First-principles data

CuAuRb<sub>2</sub>Te<sub>2</sub>, slab model of the (100) surface, thickness ≈ 8 Å, indices referred to the ordered cell, Tl substituted for the outermost Rb
functional: HISS
ionization energy: 5.43 eV

VNiPd6 (P4/mmm)
functional: DFT (PBEsol)
density of states within about 0.4 eV of the Fermi level: 1.367 states/eV per atom

orthorhombic InHf<sub>2</sub>B<sub>2</sub> (110) (Cmmm), d<sub>slab</sub> = 6.1 Å
functional: r2SCAN meta-GGA
density of states within about 0.2 eV of the Fermi level: 0.460 states/eV per atom

HfZrMo, (100) film, about 8 Å thick, with Sc for the outermost Zr
functional: HSE06 hybrid DFT
density of states within about 0.2 eV of the Fermi level: 0.846 states/eV per atom

orthorhombic Ti<sub>3</sub>HfN (Pmn2<sub>1</sub>), neutral interstitial hafnium (Hf<sub>i</sub>), supercell of 30 atoms
functional: r2SCAN-L
density of states within about 0.4 eV of the Fermi level: 0.781 states/eV per atom

monoclinic Zn<sub>2</sub>Sn<sub>3</sub>CdO<sub>6</sub> (Pm), sulfur incorporated on the oxygen sublattice (S<sub>O</sub>) (site 3 of 6), site fraction 1/12
functional: r2SCAN+D3(BJ)
change in volume per atom: 5.740 %

CoNiAs (P-62m), (10-10) surface, 20.8 Å film
functional: AM05
density of states within about 0.2 eV of the Fermi level: 0.894 states/eV per atom

monoclinic Sn<sub>2</sub>Ge<sub>3</sub>S<sub>2</sub>Se<sub>3</sub> (010) (Cm), d<sub>slab</sub> = 7.9 Å
functional: HSE06 hybrid DFT
remark: doubtful: it includes the strain energy of another functional's geometry
surface energy: 0.04 J/m2

Ba3Mg2Cu2Sb4 (P-3m1), neutral Ba vacancy (9-fold site), 44-atom cell
functional: DFT-LDA
largest spin moment on one atom: 0.002 μB

triclinic In<sub>4</sub>As<sub>3</sub>Sb (P1), neutral interstitial oxygen (O<sub>i</sub>), supercell of 32 atoms
functional: TPSS
remark: doubtful: the k-points may have missed a band edge, or a crossing of bands
calculated gap between filled and empty levels: 0.048 eV

TaCuGe (Pnma), (001) surface, 3.7 Å film
functional: HSE12s+SOC
calculated band gap: 0.00 eV

orthorhombic InS, beryllium incorporated on the sulfur sublattice (Be<sub>S</sub>), site fraction 1/16
functional: DFT (PBEsol)
substitution energy: 3.25 eV